Calculations on Na4 S1 Se3 (#156) with HSE06 yield a calculated band gap of 1.6 eV.